Calculated properties

With B3LYP-D4/C-PCM, we obtain for the first transition state in the aqueous cleavage of the Ge-O bond of Ge(OH)3-OSi(OH)3 (a cluster model of SiGe's oxide) by H2O2 (keeping its O-O bond) (3 further explicit waters, etchant at 1 mol/L, associative path; at this point: Ge-O forms and H transfer) a Ge-O distance (bond to the leaving group) of 1.796 Å, a magnitude of the imaginary frequency of 454 cm-1, a Ge-O distance (forming bond) of 2.094 Å and an angle between the forming bond and the bond to the leaving group of 91 degrees.
Calculations on the transition state of the first step in aqueous-phase Ge-O cleavage of the GeO₂ model compound Ge(OH)₃-OGe(OH)₃ by Cl⁻ (3 further explicit waters, etchant at 1 mol/L, associative path; at this point: Ge-Cl forms) with B3LYP-D4/C-PCM yield a Ge-O distance (bond to the leaving group) of 1.791 Å, a magnitude of the imaginary frequency of 85 cm-1, a Ge-Cl distance (forming bond) of 2.887 Å and an angle between the forming bond and the bond to the leaving group of 174 degrees.
Calculations on the third transition state in the aqueous cleavage of the Ge-O bond of GeCl3-OGeH3 (a cluster model of GeO2) by water (3 further explicit waters, in pure water, associative path; at this point: H transfer) with B3LYP-D4/C-PCM yield a Ge-O distance (bond to the leaving group) of 1.903 Å and a magnitude of the imaginary frequency of 607 cm-1.
With ωB97X-D3(BJ), we obtain for gaseous Ge(OEt)⁺ (singlet, cation of: ethoxogermanium) a Ge-O distance of 1.655 Å.
Calculations on the intermediate in the aqueous cleavage of the Ge-O bond of Ge(OH)3-OSiH3 (a cluster model of SiGe's oxide) by Cl⁻ (3 further explicit waters, etchant at 1 mol/L, associative path; at this point: adduct) with B3LYP-D4/C-PCM yield a Ge-O distance (bond to the leaving group) of 1.852 Å, a Ge-Cl distance (new bond) of 2.514 Å and an angle between the new bond and the bond to the leaving group of 175 degrees.
Calculations on the third transition state in the aqueous cleavage of the Ge-O bond of GeF3-OGe(OH)3 (a cluster model of GeO2) by H2O2 (keeping its O-O bond) (3 further explicit waters, etchant at 1 mol/L, associative path; at this point: Ge-O forms) with B3LYP-D4/C-PCM yield a Ge-O distance (bond to the leaving group) of 1.801 Å, a magnitude of the imaginary frequency of 76 cm-1, a Ge-O distance (forming bond) of 2.853 Å and an angle between the forming bond and the bond to the leaving group of 78 degrees.
With B3LYP-D4/C-PCM, we obtain for the first intermediate in HCl-induced Ge–O bond rupture in water for a GeCl₃–OGeH₃ cluster representing GeO₂ (3 further explicit waters, etchant at 1 mol/L, its parts already together, associative path; at this point: adduct) a Ge-O distance (bond to the leaving group) of 1.795 Å.
With B3LYP-D4/C-PCM, we obtain for transition state 1 of the Ge(OH)₃-OGe(OH)₃ + OH⁻ reaction in water (Ge–O scission, cluster model of GeO₂) (3 further explicit waters, etchant at 1 mol/L, associative path; at this point: Ge-O forms and H transfer) a Ge-O distance (bond to the leaving group) of 1.807 Å, a magnitude of the imaginary frequency of 670 cm-1, a Ge-O distance (forming bond) of 2.078 Å and an angle between the forming bond and the bond to the leaving group of 88 degrees.